crystal, symmetry, theory, remark, result, experimental value
RbTlF4, P4/mmm, HSE06, -, calculated least direct gap 5.41 eV; density 4.68 g/cm³; energy above competing phases 76 meV/atom, RbTlF4 (Pca21): density = 5.77 g/cm³ (measured density)
MgZrF6, R-3, r2SCAN+rVV10, -, calculated least direct gap 7.81 eV, -
BiCuS2, P21/m, HSE06+D3, -, calculated least direct gap 1.06 eV; calculated band gap with spin-orbit coupling 0.67 eV; density 6.70 g/cm³; energy above competing phases 82 meV/atom, "BiCuS2 (Pnma): band gap = 1.65 eV (approximate value); BiCuS2 (emplectite, Pnma): density = 6.38 g/cm³"
Cs2HfF6, P-3m1, HSE06, -, calculated least direct gap 9.68 eV, -
SrAgP, P6_3/mmc, HSE06, -, calculated least direct gap 0.61 eV; density 5.32 g/cm³, -
Rb2O2, I4_1/amd, HSE06, -, calculated least direct gap 1.63 eV, -
LiBeSb, F-43m, HSE06, -, calculated least direct gap 2.63 eV, -
CaI2, Fd-3m, HSE06, -, calculated least direct gap 4.64 eV, -
RbPt2Se3, R-3m, HSE06, -, calculated least direct gap 1.68 eV, -
PtIrF8, C2, r2SCAN, -, calculated least direct gap 0.51 eV, -
Pd3Se2S4, C2/c, HSE06, -, calculated least direct gap 2.02 eV, -
NaPbSbTe3, Cm, HSE06, -, calculated least direct gap 0.94 eV, -
B14Se5, C2, HSE06, -, calculated least direct gap 2.77 eV, -
RbLi4Br5, P21, r2SCAN+rVV10, -, calculated least direct gap 5.09 eV, -
Cs4Si5, I4, HSE06, -, calculated least direct gap 1.64 eV, -
LiNbVO3, P6_3mc, HSE06, -, calculated least direct gap 1.27 eV, -
HgSc2O4, Fd-3m, PBE, -, calculated least direct gap 1.42 eV, -
Li5TlO4, Pmmn, HSE06, -, calculated least direct gap 3.07 eV, -
CsSrScBr6, I-4, r2SCAN+rVV10, -, calculated least direct gap 3.43 eV, -
K2PtTe2, Immm, r2SCAN, -, calculated least direct gap 1.57 eV, -
BeTa2O6, P4_2/mnm, HSE06, -, calculated least direct gap 4.13 eV, -
HgO, I41/acd, HSE06, -, calculated least direct gap 2.76 eV, -
NiCoO3, R3, HSE06, -, calculated least direct gap 2.31 eV; density 6.36 g/cm³, -
Nd2O2(O2), C2/m, HSE06, 4f levels left out, calculated least direct gap 5.56 eV, -